{"formula": "indium(III) arsenide", "case": "manganese on the indium site (MnIn), charge state -1, 5 unpaired electrons, free-carrier scattering neglected", "xc": "r2SCAN + T-matrix and Boltzmann transport", "remark": "this method missed its lab check on dopants that give free carriers; the defect's scattering is probably a little low; leaves out scattering by the defect's spin or reorientation; the change in the bonds probably reaches beyond the atoms calculated; the host's gap nearly or wholly closes in this functional", "k_L (300 K, defect conc. 1e17 cm⁻³) [W/m-K]": 24.2, "phononic thermal conductivity at 300 K with 1 × 10¹⁸ defects per cubic centimeter [W/m-K]": 24.1, "300 K lattice thermal conductivity at a defect density of 1E19 cm-3 [W/m-K]": 23.2, "lattice thermal conductivity κ_L (300 K, 1e20 defects/cm³) [W/m-K]": 18.1, "lattice part of the thermal conductivity at 300 K with 1 × 10²¹ defects per cm³ [W/m-K]": 9.17}
{"formula": "ZnTe", "sg": "F-43m", "case": "As on Zn's site, charge +1, no free-carrier scattering, 1e20 defects/cm³", "xc": "r2SCAN + T-matrix and Boltzmann transport", "remark": "this method missed its lab check on dopants that give free carriers; the defect's scattering is probably a little low", "κ_L (300 K, defect IFC perturbation only) [W/m-K]": 8.86}
{"formula": "gallium(III) arsenide", "case": "iridium on the gallium site (IrGa), q = +1, 1 unpaired spin, defect density 1e20 cm⁻³, without phonon-carrier scattering", "xc": "r2SCAN + T-matrix and Boltzmann transport", "remark": "this method missed its lab check on dopants that give free carriers; leaves out scattering by the defect's spin or reorientation; rough, as its electronic state depends on the k-points", "lattice thermal conductivity κ_L at 300 K in the mass-only approximation for defect scattering [W/m-K]": 26.1}
{"formula": "α-aluminium oxide", "case": "interstitial iron (Fe_i), q = +3, 1 unpaired spin, defect density 1e20 cm⁻³, without phonon-carrier scattering", "xc": "PBEsol (partly with r2SCAN force constants) + T-matrix and Boltzmann transport", "remark": "the same calculation in r2SCAN missed its lab check on dopants that give free carriers; the defect's scattering is probably a little low; leaves out scattering by the defect's spin or reorientation; sensitive to a small gap between the defect's levels", "300 K lattice thermal conductivity k_⊥c [W/m-K]": 26.2, "lattice contribution to the thermal conductivity in the c direction at 300 K [W/m-K]": 26.5}
{"formula": "gallium(III) nitride", "case": "bismuth on the gallium site (BiGa), charge state +2, free-carrier scattering neglected, directionally averaged", "xc": "HSE06 (partly with r2SCAN force constants) + T-matrix and Boltzmann transport", "remark": "the same calculation in r2SCAN missed its lab check on dopants that give free carriers; the defect's scattering is probably a little low; from a small supercell, whose images affect the defect strongly", "k_L (300 K, defect conc. 1e17 cm⁻³) [W/m-K]": 238, "phononic thermal conductivity at 300 K with 1 × 10¹⁸ defects per cubic centimeter [W/m-K]": 230, "300 K lattice thermal conductivity at a defect density of 1E19 cm-3 [W/m-K]": 187, "lattice thermal conductivity κ_L (300 K, 1e20 defects/cm³) [W/m-K]": 92.7, "lattice part of the thermal conductivity at 300 K with 1 × 10²¹ defects per cm³ [W/m-K]": 30.1}
{"formula": "germanium", "case": "niobium at a substitutional site (NbGe), q = +1, Nb relaxed off-site to a vacancy–interstitial-like geometry, no electron–phonon scattering, defect density 1e20 cm⁻³", "xc": "PBEsol (partly with r2SCAN force constants) + T-matrix and Boltzmann transport", "remark": "the same calculation in r2SCAN missed its lab check on dopants that give free carriers; rough, as its electronic state depends on the k-points; the host's gap nearly or wholly closes in this functional; rough, as an atom is too loosely held to be harmonic; the force constants are rough; sensitive to a small gap between the defect's levels", "lattice thermal conductivity at 300 K with a boundary scattering length of 20 nm [W/m-K]": 4.23, "lattice thermal conductivity at 300 K with a boundary scattering length of 100 nm [W/m-K]": 6.42, "lattice thermal conductivity at 300 K with a boundary scattering length of 1000 nm [W/m-K]": 9.20}
{"formula": "B3 aluminium phosphide", "case": "boron on the phosphorus site (BP), uncharged, 2 unpaired e⁻", "xc": "PBEsol (partly with r2SCAN force constants) + T-matrix and Boltzmann transport", "remark": "the same calculation in r2SCAN missed its lab check; leaves out scattering by the defect's spin or reorientation; rough, as its electronic state depends on the k-points", "k_L (300 K, defect conc. 1e17 cm⁻³) [W/m-K]": 82.3, "phononic thermal conductivity at 300 K with 1 × 10¹⁸ defects per cubic centimeter [W/m-K]": 79.6, "300 K lattice thermal conductivity at a defect density of 1E19 cm-3 [W/m-K]": 65.3, "lattice thermal conductivity κ_L (300 K, 1e20 defects/cm³) [W/m-K]": 34.7, "lattice part of the thermal conductivity at 300 K with 1 × 10²¹ defects per cm³ [W/m-K]": 11.9}
{"formula": "3C-silicon carbide", "sg": "F-43m", "case": "bromine on the carbon site (BrC), defect charge +1, concentration 1e20 cm⁻³, carrier-phonon scattering not included", "xc": "r2SCAN + T-matrix and Boltzmann transport", "remark": "this method missed its lab check on dopants that give free carriers; the defect's scattering is probably a little low; may not be converged in the phonon mesh", "κ_L (300 K, defect IFC perturbation only) [W/m-K]": 261}